First-principles data

With r2SCAN, we obtain for ordered YAuSi0.5Ge0.5 (space group Cm, no. 8) a bulk modulus B0 of 96 GPa.
With PBEsol, we obtain for GaSO3H (space group P-1, no. 2) a bulk modulus B0 of 16 GPa.
Calculations on Ni4Co8Pd3Pt (space group P3m1) with EAM (force field) yield a bulk modulus B0 of 179 GPa.
Calculations on FeCoPt6 (space group Fm-3m) with r2SCAN yield a bulk modulus B0 of 245 GPa.
With PET-MAD-S 1.6 (machine-learned potential), we obtain for Fr2ScAgCl6 (space group Fm-3m, no. 225) a bulk modulus B0 of 28 GPa.
Calculations on Ti3Bi (space group I4/mcm, no. 140) with PET-OMAD-S (machine-learned potential) yield a bulk modulus B0 of 95 GPa.
With r2SCAN+rVV10, we obtain for ordered Sn0.5Ge0.5Pb3Se4 (space group Cm, no. 8) a bulk modulus B0 of 24 GPa.
Calculations on ordered CuGa2PSe0.5S1.5 (space group C2, no. 5) with r2SCAN yield a bulk modulus B0 of 83 GPa.
Calculations on Ca2Ti2SnO8 (space group C2/m, no. 12) with rigid-ion Morse (force field) yield a bulk modulus B0 of 125 GPa.
Calculations on Ti4Co3Ni (space group Amm2) with PBEsol yield a bulk modulus B0 of 184 GPa.
Calculations on ordered CuAlS0.5Se1.5 (space group C2, no. 5) with SevenNet-l3i5 (machine-learned potential) yield a bulk modulus B0 of 68 GPa.
With SevenNet-0 (machine-learned potential), we obtain for Sc2Cu5NiGe (space group Cm, no. 8) a bulk modulus B0 of 109 GPa.
Calculations on NbNiSi (space group P4/nmm, no. 129) with MACE-MPA-0 (machine-learned potential) yield a bulk modulus B0 of 208 GPa.
With MACE-MPA-0 (machine-learned potential), we obtain for Sn5Ge3Si4 (space group P3m1) a bulk modulus B0 of 56 GPa.
With PBEsol, we obtain for Zn3Se2Te (space group P63mc) a bulk modulus B0 of 59 GPa.
Calculations on RuCuZn2 (space group Fm-3m, no. 225) with PBEsol yield a bulk modulus B0 of 175 GPa.